DFT results

crystal, symmetry, case, theory, remark, result
amorphous In-Ga-Zn oxide (In:Ga:Zn = 10:1:1), -, "O atom (bonded to 4 In; 2.99 Å from the defect) (the higher in coupling of 2 such) at interstitial H (charge -1; as H on metal; nearest metals In at 1.8 Å, In at 2.1 Å, Ga at 2.9 Å, In at 3.6 Å and In at 3.7 Å)", HSE06 on r²SCAN geometries, such values missed their lab check; a learned potential made the glass; usually not the lowest form at this charge, NQCC C_Q for ¹⁷O 1.83 MHz
diffusion of the interstitial O along the coincidence interface of Al3Sc(111) with O-terminated α-quartz SiO2(0001), -, "commensurate 3:4 interface supercell, rotated 30°, SiO2 strained 1.7%/1.7%", DFT-r2SCAN, this method missed its lab check; an idealized interface; a lower structure may exist, "migration energy barrier in the [10-1] direction 1.75 eV; migration energy barrier in the [-12-1] direction 1.75 eV; lowest-direction migration energy relative to bulk 1.16 eV; migration barrier in the easiest direction minus the bulk's, plus the segregation energy -1.16 eV"
α-Al2O3, R-3c, "Mo on Al's site, in its lowest form at each charge", DD-r²SCAN, the supercell may bias an open shell's anisotropy; not checked against measurements, "change in formation energy per unit tensile biaxial strain in the (001) plane for charge state +1 with the Fermi level at the valence band maximum -137 meV/%; ∂E_form/∂ε for [100] uniaxial loading with free lateral relaxation, tensile strain positive, charge +1, Fermi energy at the VBM -48 meV/%"
the aqueous cleavage of the Si-N bond of Si(NH2)2(OH)-NH2 (a cluster model of silicon nitride) by water, -, "3 further explicit waters, in pure water, associative path", ωB97M-V/SMD//B3LYP-D4, this method missed its lab check; ωB97M-V's Si-N barriers are far below those from measured etch rates, "effective activation Gibbs energy at 25 °C (maximum rise above the lowest preceding minimum, reactants included) 59.4 kJ mol⁻¹; log10(k_Eyring/s⁻¹) per bond at 25 °C in pure water 2.4"
bare Ru(0001) slab, -, "reaction Ru(tmm)(CO)3 → Ru(tmm)(CO)2* + CO* (Ru(tmm)(CO)3 = tricarbonyl(trimethylenemethane)ruthenium) at a full inhibitor layer of thiophene (bound by thiophene → C4H4S*; 2.5 per nm²), less one molecule per cell,, A = 1.57 nm² per cell", rev-vdW-DF2//r²SCAN+rVV10, "not checked against measurements; the inhibitors move aside, over an unknown barrier", adsorbed-product state energy with respect to the isolated reactants -1.90 eV
the gas-phase reaction Al(iPr-amd)Cl2 → Al(CH3)Cl2 + CH3CH(CH3)NCNCH(CH3)CH3, -, "iPr-amd: N,N'-diisopropylacetamidinate", r²SCAN+rVV10//PBE0-D3(BJ), "the same calculation in ωB97M-V missed its lab check on main-group barriers; the saddle lies below the separated products; a bond opens before this saddle, over an unknown barrier", "ΔH‡(298 K), single step 233.7 kJ mol⁻¹"
Sigma-3 (771)/(113)[1-10] asymmetric tilt grain boundary in face-centered cubic Rh, -, -, RPBE, not checked against measurements, separation energy 3.61 J m⁻²
TiO2 (anatase) with mixed substitutional and interstitial Sc doping (3 in place of Ti and 1 interstitial per 16 f.u.), -, "minimum-energy configuration among those examined, at zero applied stress", r²SCAN+rVV10, this method missed its lab check; the rutile cell can't hold a distortion that may lower it; these methods wrongly put other TiO2 phases below rutile, energy difference ΔE relative to the rutile structure 22.5 meV per formula unit